We ran rev-vdW-DF2 on r2SCAN+rVV10 geometries on single Nb atom on unsupported 1H-phase WS2 monolayer with one substitutional O at an upper-face S site (remark: not checked against measurements; a trap on the path costs more to leave; from below, a trap on the path costs more to leave; assumes that the spin changes freely) and found that its barrier to pass through the sheet from where it lands (from above) is 2.94 eV and its barrier to pass through the sheet from where it lands (from below) is 2.44 eV.
When one O atom on free-standing monolayer h-BN with a four-atom hole (one N and its three neighbours) is calculated with HSE06-D3(BJ) on r2SCAN+rVV10 geometries (remark: r2SCAN+rVV10 missed the one such barrier measured; bonds of the sheet break open; only between two bound sites, not for getting free; leaving the opening costs more; partly strain, at r2SCAN+rVV10's lattice constant), the barrier to pass through the sheet from where it lands is 0.04 eV.